We ran LDA on a Ca dopant on a La site in LaPd2Sb2 in P4/nmm, tetragonal (substituted fraction x = 1/6) and found that its cell length a is 4.593 Å, its c-axis lattice parameter is 10.35 Å, its average distance from the impurity site to the 18 nearest atoms is 3.528 Å and its relative variation of the volume per atom is -0.153 %.

When MnO2 in P42nm, tetragonal is calculated with PBE, the cell length a is 4.439 Å and the c-axis lattice parameter is 2.870 Å.

We ran PBE on a Pb dopant on an Al site in ZrTaAlC in P-3m1, trigonal (25% Pb doping) and found that its cell length a is 3.236 Å, its c-axis lattice parameter is 14.36 Å, its average distance from the impurity site to the 12 nearest atoms is 3.181 Å and its relative variation of the volume per atom is 2.546 %.

We ran PBEsol on IrMoO5 in Amm2, orthorhombic (biaxially strained by +1.2% in the ordered crystal's own (001) plane) and found that its cell length a is 3.792 Å, its unit-cell edge length b is 3.950 Å and its c-axis lattice parameter is 12.29 Å.

We ran PBE+D3(BJ) on WS2 in P63/mmc and found that its cell length a is 3.153 Å, its c-axis lattice parameter is 12.13 Å, its crystallographic density D_x is 7.888 g/cc, its nearest-neighbor distance averaged over all atoms is 2.408 Å and its mean interlayer distance is 6.063 Å. Experiment gives it a = 3.18 Å (tungstenite) and a density of 7.4 g/cm³.

When a Sn dopant on a Hf site in tetragonal HfO2 (substituted fraction x = 1/8) is calculated with r2SCAN, the cell length a is 3.566 Å.

We ran PBEsol on a Ge dopant on a Si site (next to 1 Mo, 5 Pt and 2 Si) in MoPt2Si3 in Pmc21, orthorhombic (substituted fraction x = 1/12) and found that its cell length a is 3.489 Å, its unit-cell edge length b is 9.175 Å, its c-axis lattice parameter is 5.487 Å, its average distance from the impurity site to the 8 nearest atoms is 2.620 Å and its relative variation of the volume per atom is 0.665 %.

When Zn substituting for In in InAlPAs in R3m (1 in 7) is calculated with LDA, the cell length a is 4.001 Å, the c-axis lattice parameter is 19.98 Å, the average distance from the impurity site to the 4 nearest atoms is 2.373 Å and the relative variation of the volume per atom is -2.109 %.